DFT results

In2O3 (Ia-3) with Pb on 3.12% of the In sites (9.5×10²⁰ cm⁻³), periodic array of neutral dopants, site beside 6 O, at the undoped r2SCAN lattice, a competing form, moved to the site beside 6 O, site symmetry -3 by DFT (r2SCAN) (remark: not checked against measurements) => energy relative to the favored configuration with site symmetry 2 0.04 eV, avg. NN bond length at the Pb atom 2.250 angstrom, displacement Δr of Pb relative to the host lattice site 0.00 angstrom
Zn2SnO4 (P4122) with Sb on 12.5% of the Zn sites (3.1×10²¹ cm⁻³), periodic array of neutral dopants, site beside 4 O, at the undoped r2SCAN lattice, a competing form, moved to the site beside 6 O, site symmetry 2 by DFT (r2SCAN) (remark: not checked against measurements) => energy relative to the favored configuration with site symmetry 2 0.59 eV, avg. NN bond length at the Sb atom 2.266 angstrom, distance from Sb to its closest neighboring atom 2.120 angstrom, maximum nearest-neighbour distance of Sb 2.409 angstrom, displacement Δr of Sb relative to the host lattice site 0.13 angstrom